Computed values

At the r2SCAN+rVV10 level, GaMo$_{4}$Te$_{8}$ (F-43m, #216) shows an average Bader volume per Ga atom of 17.8 Å³, an average Bader volume per Mo atom of 16.2 Å³ and an average Bader volume per Te atom of 30.4 Å³.
According to r2SCAN+U+rVV10, Br$_{4}$H$_{2}$Mn (P-1, #2) has a m$_{e}$* (DOS) of 5.8 m₀, a N$_{C}$ (300 K) of 3.5e+20 cm⁻³, a separation between the lowest conduction band and the next one of the same spin of 0.28 eV, an effective mass of holes of 1.4 m₀, an effective hole mass for density of states calculations of 4.1 m₀ and an effective valence band density of states (300 K) of 2.1e+20 cm⁻³.